Computed values

When orthorhombic Hf₂ZrO₆ (Imma, no. 74) is calculated with r²SCAN, the shear modulus G is 45 GPa and the Young's modulus of elasticity is 125 GPa.
We ran an index that was given by hand on BaY2S4 (Pnma) (gap: HSE06, wavelength: 193, period: 100, width: 30, height: 150) (remark: a lower bound, with an index that was given by hand) and found that its polarization extinction ratio (PER) of the wire grid at 193 nm is 64.4 dB.
We ran perturbation theory (r2SCAN) on monoclinic BaCu₂SiTe₄ (Cc, no. 9) (temperature: 600, bands: hse06, carriers: holes, doping: 19) and found that its optical dielectric constant (AMSET input) is 8.9.
When hexagonal CaMgSn₃O₈ (P6₃mc, no. 186) is calculated with r²SCAN, the density is 5.28 g/cc and the E_coh per atom is 4.99 eV atom⁻¹.